DFT results

With LDA, we obtain for ordered Ba₀.₅Ca₀.₅F₂ (space group R3̄m) a calculated band gap of 6.06 eV.